Calculated properties

With DFT (PBEsol), we obtain for P substituting for C (site 4 of 5) in Ti3VWC5 (space group R3m) (1 in 20) a density of states within about 0.4 eV of the Fermi level of 0.308 states/eV per atom.